Simulation summary

anatase-type TiO2 with a clean exposed (101) plane, ordered monolayer of the carboxylic acid C9H18O2 (R-COOH → RCOO* + H*, R = octyl, H* on a surface anion), 2.58 molecules per nm², 1 per cell; BEEF-vdW on rev-vdW-DF2 geometries (remark: not checked against measurements); average reaction energy per adsorbate (uncoated surface and gas as reference, negative = favourable): -1.40 eV
ZnTe in F-43m, Sn on Te's site; r2SCAN+rVV10 with HSE06 band edges (remark: spin-orbit coupling matters here, and is left out); (+/0) level relative to the valence band maximum: 0.38 eV; (+/0) level's depth below the conduction band minimum: 1.94 eV; (0/-) level relative to the valence band maximum: 0.96 eV; (0/-) level's depth below the conduction band minimum: 1.37 eV; (-/2-) level relative to the valence band maximum: 1.51 eV; (-/2-) level's depth below the conduction band minimum: 0.81 eV
gas-phase ion-pair formation e⁻ + GeMe3(SiH3) → GeMe2(SiH3)⁺ + CH3⁻ + e⁻; PBE0-D3(BJ)//ωB97X-D3(BJ) (remark: not checked against measurements); 0 K thermochemical limit for the reaction: 9.78 eV
intermediate in the aqueous cleavage of the Ge-Cl bond of Ge(OH)3-Cl by F⁻, 3 further explicit waters, etchant at 1 mol/L, associative path; at this point: adduct; ωB97M-V/SMD//B3LYP-D4; WBI(Ge–Cl_leaving): 0.54; intrinsic atomic orbital (IAO) charge on the Ge center: 1.66 e; IAO charge on the leaving Cl: -0.56 e; new-bond Ge–F Wiberg index: 0.48
acetic acid adsorbed on fluorinated α-Al2O3(0001), with 15.3 bridging F per nm², coverage 0.73 per nm², intact; RPA@PBEsol//r2SCAN+rVV10 (remark: not checked against measurements); electronic adsorption energy ΔE_ads, exothermic negative: -0.20 eV
Br⁻ formation from gas-phase SBr by electron attachment with loss of atomic S; PBE0-D3(BJ)//ωB97X-D3(BJ) (remark: not checked against measurements); 0 K thermochemical limit for the reaction: -0.62 eV
ordered In0.125Al0.875N in Cm, No. 8, magnesium interstitial, an ordered alloy; DFT-r2SCAN; QTAIM charge of the Mg atom with the defect in the +2 charge state: 1.68 e
isolated system of one neutral sulfur atom and one neutral vanadium atom, lowest electronic state found, head-on collision, by centre-of-mass energy; scalar-relativistic Hartree-Fock (remark: not checked against measurements); distance of closest approach at 1000 eV: 0.4613 Å; distance of closest approach at 3000 eV: 0.3021 Å
the gas-phase dissociative ionization e⁻ + RhF3 → RhF2 + F⁺ + 2 e⁻; B2GP-PLYP-D3(BJ)//ωB97X-D3(BJ) (remark: not checked against measurements); 0 K thermochemical limit for the reaction: 19.83 eV
dissociation of adsorbed AlH(CH3)2Br into Al(CH3)2Br* and H* on Al-terminated Al3Ti(110); rev-vdW-DF2; breaking Al-H bond distance at the TS: 2.04 Å; TS imaginary mode frequency with a frozen slab (absolute value): 151 cm⁻¹; net adsorbate charge at the transition state from Bader analysis: -1.62 e; zero-point energy contribution to the forward activation barrier: -0.03 eV
gaseous BMeI, name: iodo(methyl)boron; CCSD(T)//ωB97X-D3(BJ); adiabatic IE: 6.52 eV
adsorbate-free Cu(100) surface, ordered monolayer of the phosphonic acid C8H19O3P (R-PO(OH)2 → RPO3H* + ½ H2, R = octyl), 5.26 molecules per nm², 2 per cell; BEEF-vdW on rev-vdW-DF2 geometries (remark: this kind of calculation missed its lab check; such changes were mostly too negative; a proton has passed between the heads, so the equation gives their average form); work function change upon coating: -0.71 eV